compound & symmetry & case & theory & remark & result \\
\hline
F$_{6}$K$_{2}$Si & - & thin (110)-oriented layer, about 12 Å thick & LDA & - & computed bandgap energy 6.6 eV \\
C$_{2}$SiTi(11$\bar{2}$0) slab & No. 156 & 9.7 Å film & LDA & - & computed minimum direct band gap 0.913 eV \\
ordered GeS$_{0.5}$Se$_{0.5}$ & No. 160 & neutral S vacancy, 28-atom cell, from the pure elements & LDA & - & energy of formation 2.6 eV \\
ZrSn2S6 & C2/m & - & LDA & - & mean atomic volume 21 Å³/atom \\
NiAs-type AsTi(11$\bar{2}$0) slab & - & 7.2 Å film & LDA & - & DOS near E$_{F}$ (about ±0.4 eV) 0.765 states/eV per atom \\
Al3Ag & Pm-3m & (111) surface, 7.0 Å film & PBE & - & DOS near E$_{F}$ (about ±0.2 eV) 0.375 states/eV per atom \\
CaCl2 & Fm-3m & (110) surface, 9.4 Å film & PBEsol & - & E$_{vac}$ − E$_{VBM}$ 6.3 eV \\
AgBiPCl & R3m & sheet, 1 layer & r2SCAN+D3(BJ) & - & cleavage energy E$_{cl}$ 0.9 J/m^2 \\
CuAu-ordered Ga2SbAs & P-4m2 & - & LDA & - & mean atomic volume 25 Å³/atom \\
Ag & R-3m & (10-11) surface, 4.9 Å film & r2SCAN & - & DOS near E$_{F}$ (about ±0.2 eV) 0.294 states/eV per atom \\
RuO2 & P42/mnm & neutral O interstitial, 24-atom cell & PBE & - & max. displacement of host atoms 0.685 Å \\
vacancy-ordered double perovskite Cs$_{2}$I$_{6}$Pt & - & neutral Cs vacancy, 36-atom cell, from the pure elements & SevenNet-l3i5+D3(BJ) (machine-learned potential) & - & energy of formation 3.7 eV \\
hexagonal diamond Si & - & neutral O in an interstitial position, 36-atom cell & PBE & - & max. displacement of host atoms 0.426 Å \\
ScNbC2 & R-3m & - & PBE & - & a-axis length 3.202 Å; c-axis lattice parameter 15.92 Å; ρ 5.705 g/cm³; mean nearest-neighbor separation 2.255 Å; minimum distance between any two atoms 2.233 Å \\
Ga$_{5}$InP$_{6}$(010) slab & No. 8 & 17.5 Å film & PBEsol & - & CBM depth below vacuum 4.4 eV \\
BaGa$_{2}$Zn$_{2}$ & No. 129 & - & PET-OMat-S (machine-learned potential) & without LO-TO splitting & highest Γ-point phonon frequency 161 cm⁻¹ \\